DFT results

LDA gives BeSnPAs (Cc) (remark: doubtful: it includes the strain energy of another functional's geometry) a formation energy from the elements of -0.20 eV atom⁻¹.

DD-RSH-CAM predicts that K2PbMnV2O8 (P-3m1) has a highest spin magnetic moment among all atomic sites of 4.672 μB.